DFT results

Within r2SCAN, the dysprosium ruthenium germanide Dy₃Ru₂Ge₃ (Cmcm) is found to have an interband part of Im ε(ω) at a photon energy of 0.5 eV of 18, an interband part of Im ε(ω) at a photon energy of 0.75 eV of 27, an interband part of Im ε(ω) at a photon energy of 1 eV of 32, an interband part of Im ε(ω) at a photon energy of 1.25 eV of 26, an interband part of Im ε(ω) at a photon energy of 1.5 eV of 22 and an interband part of Im ε(ω) at a photon energy of 2 eV of 14.
Within r2SCAN, the Ag-In-Ga compound AgInGa (F-43m) is found to have an interband part of Im ε(ω) at a photon energy of 0.5 eV of 27, an interband part of Im ε(ω) at a photon energy of 0.75 eV of 29, an interband part of Im ε(ω) at a photon energy of 1 eV of 21, an interband part of Im ε(ω) at a photon energy of 1.25 eV of 21, an interband part of Im ε(ω) at a photon energy of 1.5 eV of 34 and an interband part of Im ε(ω) at a photon energy of 2 eV of 25.
Within r2SCAN, the La-Mg-Ni compound LaMg₅Ni (Cmcm) is found to have an interband part of Im ε(ω) at a photon energy of 0.5 eV of 82, an interband part of Im ε(ω) at a photon energy of 0.75 eV of 75, an interband part of Im ε(ω) at a photon energy of 1 eV of 47, an interband part of Im ε(ω) at a photon energy of 1.25 eV of 45, an interband part of Im ε(ω) at a photon energy of 1.5 eV of 34 and an interband part of Im ε(ω) at a photon energy of 2 eV of 21.
VWMoRu (F-43m) was studied in r2SCAN, where its interband part of Im ε(ω) at a photon energy of 0.5 eV equals 74, its interband part of Im ε(ω) at a photon energy of 0.75 eV equals 66, its interband part of Im ε(ω) at a photon energy of 1 eV equals 35, its interband part of Im ε(ω) at a photon energy of 1.25 eV equals 34, its interband part of Im ε(ω) at a photon energy of 1.5 eV equals 48 and its interband part of Im ε(ω) at a photon energy of 2 eV equals 36.
Within r2SCAN, the Yb-Cu compound YbCu₂ (P6₃/mmc) is found to have an interband part of Im ε(ω) at a photon energy of 3 eV of 10 and an interband part of Im ε(ω) at a photon energy of 5 eV of 4.7.
Within r2SCAN, Ni₃Sb₂Se₂ (C2/m) is found to have an interband part of Im ε(ω) at a photon energy of 0.5 eV of 75, an interband part of Im ε(ω) at a photon energy of 0.75 eV of 54, an interband part of Im ε(ω) at a photon energy of 1 eV of 42, an interband part of Im ε(ω) at a photon energy of 1.25 eV of 30, an interband part of Im ε(ω) at a photon energy of 1.5 eV of 26 and an interband part of Im ε(ω) at a photon energy of 2 eV of 20.
TiZn2Sn (P4/mmm) was studied in r2SCAN, where its interband part of Im ε(ω) at a photon energy of 0.5 eV equals 18, its interband part of Im ε(ω) at a photon energy of 0.75 eV equals 17, its interband part of Im ε(ω) at a photon energy of 1 eV equals 14, its interband part of Im ε(ω) at a photon energy of 1.25 eV equals 15, its interband part of Im ε(ω) at a photon energy of 1.5 eV equals 22 and its interband part of Im ε(ω) at a photon energy of 2 eV equals 21.
Within r2SCAN, PrPt4In (F-43m) is found to have an interband part of Im ε(ω) at a photon energy of 3 eV of 14 and an interband part of Im ε(ω) at a photon energy of 5 eV of 7.4.
Within r²SCAN+rVV10, the calcium indium bromide Ca₃In₅Br₁₂ (P-62m) is found to have an interband part of Im ε(ω) at a photon energy of 3 eV of 0.96 and an interband part of Im ε(ω) at a photon energy of 5 eV of 4.3.
Within r2SCAN, the strontium aluminum silicide Sr₂Al₂Si (C2/m) is found to have an interband part of Im ε(ω) at a photon energy of 0.5 eV of 25, an interband part of Im ε(ω) at a photon energy of 0.75 eV of 20, an interband part of Im ε(ω) at a photon energy of 1 eV of 17, an interband part of Im ε(ω) at a photon energy of 1.25 eV of 17, an interband part of Im ε(ω) at a photon energy of 1.5 eV of 15 and an interband part of Im ε(ω) at a photon energy of 2 eV of 16.
MgRhAu2 (I4/mmm) was studied in r2SCAN, where its interband part of Im ε(ω) at a photon energy of 3 eV equals 12 and its interband part of Im ε(ω) at a photon energy of 5 eV equals 5.0.
Rh2GeP (P21/c) was studied in r2SCAN, where its interband part of Im ε(ω) at a photon energy of 3 eV equals 16 and its interband part of Im ε(ω) at a photon energy of 5 eV equals 12.
the Sr-Ni-In compound SrNiIn (C2/m) was studied in r2SCAN, where its interband part of Im ε(ω) at a photon energy of 3 eV equals 8.1 and its interband part of Im ε(ω) at a photon energy of 5 eV equals 3.8.
In7GaBi4 (C2/m) was studied in r²SCAN+rVV10, where its interband part of Im ε(ω) at a photon energy of 3 eV equals 13 and its interband part of Im ε(ω) at a photon energy of 5 eV equals 3.5.
Within r2SCAN, MgNbMn4 (F-43m) is found to have an interband part of Im ε(ω) at a photon energy of 0.5 eV of 67, an interband part of Im ε(ω) at a photon energy of 0.75 eV of 61, an interband part of Im ε(ω) at a photon energy of 1 eV of 60, an interband part of Im ε(ω) at a photon energy of 1.25 eV of 43, an interband part of Im ε(ω) at a photon energy of 1.5 eV of 39 and an interband part of Im ε(ω) at a photon energy of 2 eV of 29.
Within r2SCAN, the yttrium aluminum germanide Y₃AlGe₃ (Cmcm) is found to have an interband part of Im ε(ω) at a photon energy of 0.5 eV of 36, an interband part of Im ε(ω) at a photon energy of 0.75 eV of 18, an interband part of Im ε(ω) at a photon energy of 1 eV of 16, an interband part of Im ε(ω) at a photon energy of 1.25 eV of 18, an interband part of Im ε(ω) at a photon energy of 1.5 eV of 21 and an interband part of Im ε(ω) at a photon energy of 2 eV of 19.
Within r2SCAN, the Mg-Rh-In compound MgRhIn (P4₂/mmc) is found to have an interband part of Im ε(ω) at a photon energy of 3 eV of 6.6 and an interband part of Im ε(ω) at a photon energy of 5 eV of 5.4.
Ti3Ni4Ge2Si2 (Immm) was studied in r2SCAN, where its interband part of Im ε(ω) at a photon energy of 3 eV equals 15 and its interband part of Im ε(ω) at a photon energy of 5 eV equals 9.7.
the Lu-Zn-Sn compound LuZnSn₂ (P4/nmm) was studied in r2SCAN, where its interband part of Im ε(ω) at a photon energy of 3 eV equals 22 and its interband part of Im ε(ω) at a photon energy of 5 eV equals 7.2.
Within r2SCAN, Y2ScAgO (P4/mmm) is found to have an interband part of Im ε(ω) at a photon energy of 0.5 eV of 18, an interband part of Im ε(ω) at a photon energy of 0.75 eV of 21, an interband part of Im ε(ω) at a photon energy of 1 eV of 20, an interband part of Im ε(ω) at a photon energy of 1.25 eV of 18, an interband part of Im ε(ω) at a photon energy of 1.5 eV of 18 and an interband part of Im ε(ω) at a photon energy of 2 eV of 16.
Within r2SCAN, the manganese cobalt antimonide Mn₃Co₄Sb (I4/mmm) is found to have an interband part of Im ε(ω) at a photon energy of 3 eV of 24 and an interband part of Im ε(ω) at a photon energy of 5 eV of 7.3.
Within r2SCAN, the Nb-Rh compound NbRh (Pmma) is found to have an interband part of Im ε(ω) at a photon energy of 3 eV of 22 and an interband part of Im ε(ω) at a photon energy of 5 eV of 13.
Within r2SCAN, the Sc-Ag-In-Ga compound Sc₄AgInGa₂ (R-3m) is found to have an interband part of Im ε(ω) at a photon energy of 3 eV of 14 and an interband part of Im ε(ω) at a photon energy of 5 eV of 9.2.
the cesium nickel sulfide CsNiS (C2/m) was studied in r²SCAN+rVV10, where its interband part of Im ε(ω) at a photon energy of 0.5 eV equals 2.3, its interband part of Im ε(ω) at a photon energy of 0.75 eV equals 6.6, its interband part of Im ε(ω) at a photon energy of 1 eV equals 2.2, its interband part of Im ε(ω) at a photon energy of 1.25 eV equals 1.1, its interband part of Im ε(ω) at a photon energy of 1.5 eV equals 1.4 and its interband part of Im ε(ω) at a photon energy of 2 eV equals 0.92.